## TlLaTe2 [P63/mmc]
r2SCAN meta-GGA results
E_f: -1.34 eV atom⁻¹

## Mg2NiSi [#194]
r2SCAN meta-GGA results
E_f: -0.16 eV atom⁻¹

## Lu2Mg2Co15 [#164]
r2SCAN meta-GGA results
E_f: -0.02 eV atom⁻¹

## LiMnAlF7 [Cc]
r2SCAN+U results
E_f: -3.29 eV atom⁻¹

## K2Nb3Cl9 [#12]
HSEsol results
E_f: -1.70 eV atom⁻¹

## V2FeBeP2 [#49]
r2SCAN+rVV10 results
E_f: -0.62 eV atom⁻¹

## YMnIn [#189]
r2SCAN meta-GGA results
E_f: -0.40 eV atom⁻¹

## LuHBr2 [#160]
r2SCAN+rVV10 results
E_f: -1.67 eV atom⁻¹

## filled skutterudite BaFe4P12
DFT (PBE) results
E_f: -0.53 eV atom⁻¹

## chromium(II) oxide [#131]
HSE06 hybrid DFT results
E_f: -2.01 eV atom⁻¹

## Zr2MnCo4Al [#141]
DFT (PBE) results
E_f: -0.34 eV atom⁻¹

## Cs3As7 [#11]
r2SCAN+rVV10 results
E_f: -0.46 eV atom⁻¹

## TlCu2O4 [#15]
r2SCAN meta-GGA results
E_f: -0.74 eV atom⁻¹

## MgCdMn2O4 [#65]
PBE+U results
E_f: -2.02 eV atom⁻¹

## CsLuSnS4 [#12]
r2SCAN+rVV10 results
E_f: -1.41 eV atom⁻¹

## Rb2NaTlCl6 [#225]
r2SCAN+rVV10 results
E_f: -1.77 eV atom⁻¹

## NaCaPt2Cd [#47]
r2SCAN meta-GGA results
E_f: -0.62 eV atom⁻¹

## ThIr2Sn2 [#129]
r2SCAN meta-GGA results
E_f: -0.62 eV atom⁻¹

## CdZr2N2Cl4 [#186]
r2SCAN+rVV10 results
E_f: -1.92 eV atom⁻¹

## NaLi5B2N4 [P2/c]
r2SCAN meta-GGA results
E_f: -0.91 eV atom⁻¹

## RuTcI4Cl2 [#12]
r2SCAN+rVV10 results
E_f: -0.42 eV atom⁻¹

## Rb23Pb8Sc15O30 [#2]
r2SCAN+rVV10 results
E_f: -2.38 eV atom⁻¹

## KAgO [#139]
DFT (PBE) results
E_f: -0.81 eV atom⁻¹

## Ti2NbMo [#225]
r2SCAN meta-GGA results
E_f: 0.07 eV atom⁻¹